{"formula": "PmMg14SnBi9", "sg": "P-1, no. 2", "case": "compare: mixture", "xc": "DFT (PBEsol)", "remark": "4f levels left out", "volume calculated with the PBEsol functional [Å³ per atom]": 30.64, "PBEsol formation energy [eV per atom]": -0.229}
{"formula": "LiLuO2", "sg": "I4_1/amd, no. 141", "case": "compare: structure", "xc": "DFT (PBEsol)", "volume calculated with the PBEsol functional [Å³ per atom]": 11.70, "PBEsol formation energy [eV per atom]": -2.987}
{"formula": "TbRhBi", "sg": "P6_3mc, no. 186", "case": "compare: structure", "xc": "DFT (PBEsol)", "remark": "4f levels left out", "volume calculated with the PBEsol functional [Å³ per atom]": 22.25, "PBEsol formation energy [eV per atom]": -0.723}
{"formula": "MoBe22", "sg": "Fd-3m, no. 227", "case": "compare: mixture", "xc": "DFT (PBEsol)", "volume calculated with the PBEsol functional [Å³ per atom]": 8.31, "PBEsol formation energy [eV per atom]": -0.046}
{"formula": "UBC", "sg": "Pnma", "case": "compare: structure", "xc": "DFT (PBEsol)", "volume calculated with the PBEsol functional [Å³ per atom]": 11.49, "PBEsol formation energy [eV per atom]": -0.417, "PBEsol max. site moment [Bohr magnetons]": 0.00}
{"formula": "Ti2Ta3Si3", "sg": "P63/mcm", "case": "compare: mixture", "xc": "DFT (PBEsol)", "volume calculated with the PBEsol functional [Å³ per atom]": 15.13, "PBEsol formation energy [eV per atom]": -0.702, "PBEsol max. site moment [Bohr magnetons]": 0.00}
{"formula": "Hf2Zr3N6", "sg": "C2/m, no. 12", "case": "compare: mixture", "xc": "DFT (PBEsol)", "volume calculated with the PBEsol functional [Å³ per atom]": 12.43, "PBEsol formation energy [eV per atom]": -1.776}
{"formula": "Co2O2(SO4)·2H2O", "sg": "I-4, no. 82", "case": "compare: mixture", "xc": "DFT (PBEsol)", "volume calculated with the PBEsol functional [Å³ per atom]": 9.15, "PBEsol formation energy [eV per atom]": -1.175}
{"formula": "CsNi3Sn5", "sg": "P6/mmm", "case": "compare: unasked", "xc": "DFT (PBEsol)", "volume calculated with the PBEsol functional [Å³ per atom]": 25.29, "PBEsol formation energy [eV per atom]": -0.251}
{"formula": "Sn9Si16O30S20", "sg": "C2", "case": "compare: mixture", "xc": "DFT (PBEsol)", "volume calculated with the PBEsol functional [Å³ per atom]": 19.89, "PBEsol formation energy [eV per atom]": -1.862}
{"formula": "ReO3Br", "sg": "Cm", "case": "compare: mixture", "xc": "DFT (PBEsol)", "volume calculated with the PBEsol functional [Å³ per atom]": 22.37, "PBEsol formation energy [eV per atom]": -1.223}
{"formula": "Ba3Ge7S17", "sg": "P1", "case": "compare: mixture", "xc": "DFT (PBEsol)", "volume calculated with the PBEsol functional [Å³ per atom]": 23.59, "PBEsol formation energy [eV per atom]": -0.765}
{"formula": "CrAsO4", "sg": "I4_1md, no. 109", "case": "compare: structure", "xc": "DFT (PBEsol)", "volume calculated with the PBEsol functional [Å³ per atom]": 9.56, "PBEsol formation energy [eV per atom]": -1.573, "PBEsol max. site moment [Bohr magnetons]": 2.11, "measured": "CrAsO4 (phase not stated): formation enthalpy -1062.1 kJ/mol, or -1.8347 eV/atom (298.15 K)"}
{"formula": "HfZr5Ir3", "sg": "Fmmm, no. 69", "case": "compare: mixture", "xc": "DFT (PBEsol)", "volume calculated with the PBEsol functional [Å³ per atom]": 19.62, "PBEsol formation energy [eV per atom]": -0.666}
{"formula": "NaVWO6", "sg": "P3, no. 143", "case": "compare: mixture", "xc": "DFT (PBEsol)", "volume calculated with the PBEsol functional [Å³ per atom]": 12.59, "PBEsol formation energy [eV per atom]": -2.245}
{"formula": "U2Co5B4", "sg": "Fmmm, no. 69", "case": "compare: mixture", "xc": "DFT (PBEsol)", "volume calculated with the PBEsol functional [Å³ per atom]": 10.72, "PBEsol formation energy [eV per atom]": -0.412, "PBEsol max. site moment [Bohr magnetons]": 0.87}